We ran DFT-PBEsol on a sheet of Bi2SeTe2 (+2% uniaxial strain in its plane, at right angles to a shortest lattice vector) (remark: doubtful) and found that its conduction band minimum below the vacuum level is 5.11 eV. When a two-dimensional crystal of BiSb5Se3Te6 (+0.75% uniaxial strain along the shortest lattice vector) is calculated with revPBE+D3(BJ), the conduction band minimum below the vacuum level is 4.26 eV. We ran hybrid DFT (HSE06) on a two-dimensional crystal of CdBr2 (cadmium bromide) and found that its conduction band minimum below the vacuum level is 3.37 eV. When a two-dimensional crystal of SnS2 (tin disulfide) is calculated with PBE+D3(BJ), the conduction band minimum below the vacuum level is 5.17 eV. When a two-dimensional crystal of SnPtSe4 is calculated with DFT-PBE, the conduction band minimum below the vacuum level is 4.64 eV. When a two-dimensional crystal of GeSe (germanium selenide) (uniaxial strain εyy = +2%, y in-plane and ⊥ shortest lattice vector) is calculated with DFT-PBEsol, the conduction band minimum below the vacuum level is 3.50 eV. We ran WC on a sheet of Ge2Sb2S5 and found that its conduction band minimum below the vacuum level is 4.97 eV. We ran HSEsol on a two-dimensional crystal of HfSnS2Se2 (uniaxial Δa/a0 = +1.5% at fixed transverse dimensions, with a the shortest lattice vector) (remark: doubtful) and found that its conduction band minimum below the vacuum level is 6.17 eV. We ran PW91 on a two-dimensional crystal of GaTe (gallium telluride) (uniaxial strain εyy = +3%, y in-plane and ⊥ shortest lattice vector) and found that its conduction band minimum below the vacuum level is 4.07 eV. We ran DFT (r2SCAN) on a sheet of Bi2S3 (-2% biaxial strain in its plane) and found that its conduction band minimum below the vacuum level is 4.95 eV. When a two-dimensional crystal of ordered MoTe1.5S0.5 (+4.8% in-plane biaxial strain) is calculated with DFT (r2SCAN) (remark: doubtful), the conduction band minimum below the vacuum level is 4.34 eV. When a two-dimensional crystal of BN (boron nitride) (+1.2% uniaxial strain along the shortest lattice vector) is calculated with HSEsol, the conduction band minimum below the vacuum level is 0.93 eV. We ran DFT (r2SCAN) on a two-dimensional crystal of ordered W0.5Mo0.5O3 (+0.8% in-plane biaxial strain) (remark: doubtful) and found that its conduction band minimum below the vacuum level is 6.78 eV. When a two-dimensional crystal of InBCO is calculated with DFT (LDA) (remark: doubtful), the conduction band minimum below the vacuum level is 7.13 eV. When a two-dimensional crystal of ZrMo2O8 (zirconium molybdate) (uniaxial strain εyy = +3.2%, y in-plane and ⊥ shortest lattice vector) is calculated with DFT-PBEsol, the conduction band minimum below the vacuum level is 5.55 eV. When a two-dimensional crystal of NaSbSeTe (-2.4% uniaxial strain along the shortest lattice vector) is calculated with DFT-PBEsol, the conduction band minimum below the vacuum level is 4.37 eV. We ran HSE06@PBE on a two-dimensional crystal of MoO3 (molybdenum(VI) oxide) (+1.5% in-plane biaxial strain) and found that its conduction band minimum below the vacuum level is 6.19 eV. When a two-dimensional crystal of ordered SnSe0.5S1.5 is calculated with HSE06@PBE, the conduction band minimum below the vacuum level is 5.08 eV. When a two-dimensional crystal of GaN (gallium nitride) is calculated with DFT (r2SCAN), the conduction band minimum below the vacuum level is 2.78 eV. When a two-dimensional crystal of TeI (tellurium monoiodide) (-0.75% in-plane biaxial strain) is calculated with DFT-PBEsol, the conduction band minimum below the vacuum level is 4.59 eV. We ran DFT (r2SCAN) on a two-dimensional crystal of Sc2Sb2SeS3Te2 (remark: doubtful) and found that its conduction band minimum below the vacuum level is 4.67 eV. We ran WC on a two-dimensional crystal of Sb2SeTe2 and found that its conduction band minimum below the vacuum level is 4.38 eV. We ran PBE+SOC on a two-dimensional crystal of BiSbSTe2 (+0.5% in-plane biaxial strain) and found that its conduction band minimum below the vacuum level is 4.79 eV. We ran DFT (r2SCAN) on a two-dimensional crystal of WMoS3Se (remark: doubtful) and found that its conduction band minimum below the vacuum level is 3.73 eV. We ran DFT-PBEsol on a two-dimensional crystal of ordered PbS0.5Se0.5 and found that its conduction band minimum below the vacuum level is 3.00 eV. We ran DFT (r2SCAN) on a sheet of In4TeSeS2 (+1% uniaxial strain in its plane, at right angles to a shortest lattice vector) (remark: doubtful) and found that its conduction band minimum below the vacuum level is 4.39 eV. When a two-dimensional crystal of HfSSe is calculated with DFT-PBE, the conduction band minimum below the vacuum level is 5.12 eV. We ran SCAN on a two-dimensional crystal of TiPt2S2Se4 (remark: doubtful) and found that its conduction band minimum below the vacuum level is 4.89 eV. We ran DFT (r2SCAN) on a sheet of HfSnS4 and found that its conduction band minimum below the vacuum level is 6.20 eV. When a two-dimensional crystal of CuAlTe2 (copper aluminum ditelluride) (uniaxial strain εyy = +3%, y in-plane and ⊥ shortest lattice vector) is calculated with optB88-vdW, the conduction band minimum below the vacuum level is 3.92 eV. When a two-dimensional crystal of MoSe2 (molybdenum diselenide) is calculated with HSE03, the conduction band minimum below the vacuum level is 3.71 eV. We ran optB88-vdW on a two-dimensional crystal of ordered W0.5Mo0.5Te2 and found that its conduction band minimum below the vacuum level is 3.90 eV.